Formula  Space group  Functional  Result
CaYbHf$_2$O$_6$  No. 31  r2SCANh  computed E$_g$ (direct) 1.60 eV; computed band-gap energy (incl. SOC) 1.11 eV; ρ 8.72 g/cm^3; signed distance to the hull of all other phases (positive above) 0 meV per atom
Ca$_3$Fe$_2$O$_5$Br$_2$  No. 42  DFT-r2SCAN  net spin moment 0.00 μB per atom